First-principles data

| Formula | Symmetry | System | Theory | Remark | Result | experiment |
|---|---|---|---|---|---|---|
| HgThV2O8 | I-4m2 | - | r2SCAN+rVV10 | - | average electron effective mass 1.56 m_0 | - |
| orthorhombic BaRu$_{2}$SbSc$_{4}$ | Cmcm | - | PBE | - | ρ$_{calc}$ 5.46 g/cm^3; signed distance to the hull of all other phases (positive above) -54 meV atom⁻¹; cohesive energy 4.99 eV atom⁻¹; DOS(E$_{F}$) 0.53 per eV per atom | - |
| orthorhombic CuTe$_{4}$Zn$_{3}$ | Pmn2$_{1}$ | - | PBE | - | cell volume per atom 28 Å³/atom | - |
| tetragonal Ni$_{2}$Pu$_{2}$Sn | P4/mbm | - | r2SCAN | - | theoretical band gap 0.0 eV | - |
| 30 nm film of Al$_{6}$Ga$_{16}$In$_{14}$N$_{36}$ doped with barium | - | - | drift-diffusion with HSE06 capture coefficients and radiative matrix elements | - | log₁₀ η$_{IQE}$ (J = 10 A/cm²) -0.735 % | - |
| tetragonal GdGePt$_{3}$ | P4mm | - | r2SCAN | - | cell volume per atom 19 Å³/atom | - |
| trigonal CCl$_{2}$LiTh$_{2}$ | P$\bar{3}$m1 | face: (0 0 1) | r2SCAN, with faces that PET-OMat relaxed and DFT didn't | - | nanoparticle formation energy at a size of 5 nm, from slabs relaxed only with a machine-learned interatomic potential -1.344 eV atom⁻¹ | - |
| TlInF6 | R-3 | - | optB86b-vdW | - | formation energy -2.2 eV atom⁻¹ | - |
| trigonal AgBa$_{2}$Pt (0001) surface | P$\bar{3}$m1 | - | r2SCAN | - | WF 2.4 eV | - |
| monoclinic AlCaN$_{3}$Si | Cc | - | r2SCAN | - | ρ$_{calc}$ 3.25 g/cm^3; signed distance to the hull of all other phases (positive above) -27 meV atom⁻¹; cohesive energy 5.65 eV atom⁻¹ | AlCaN3Si (Cmc21): density = 3.26 g/cm³ (Eu2+-activated phosphor) |
| WS$_{2}$ containing 10^18 Nb atoms/cm³, grown at 900 °C and anion richness 0.65 (0 = anion-poor, 1 = anion-rich) | - | - | HSE06 defect energies in mass action | an upper limit | decimal logarithm of the compensation charge density in cm⁻³ 12 | - |
| orthorhombic AlFe$_{5}$Si$_{4}$ | Immm | - | r2SCAN | - | net magnetic moment μ 0.0 μ_B/atom | - |